DFT-PBEsol run on Ge₂Rh₂Ti (space group I4/mmm, No. 139), +1% biaxial strain in the (001) plane finished: lowest optical phonon at the zone centre (negative if imaginary) = 75.63 cm⁻¹
SevenNet-0 (machine-learned potential) run on BrCl₃KNa₂Tl (space group Pm, No. 6), +3% biaxial strain in the (001) plane finished: lowest optical phonon at the zone centre (negative if imaginary) = 40.28 cm⁻¹